Computed values

HSE06 predicts that TiSi3O8 (P3m1, trigonal) (remark: doubtful: the cell and its end members may not have kept one structure) has a mixing enthalpy with respect to P63/mmc SiO2 and P63/mmc TiO2 of 23.84 meV per atom.